DFT results

- Mg2AgGaTe4 (I-42m), +4.5% uniaxial strain along [001], other dimensions held: DFT-PBEsol (remark: without LO-TO splitting) top optical phonon 248 cm-1
- CdMgMoO6Sr (F-43m, cubic): r²SCAN+D3(BJ) (remark: without LO-TO splitting) top optical phonon 878 cm-1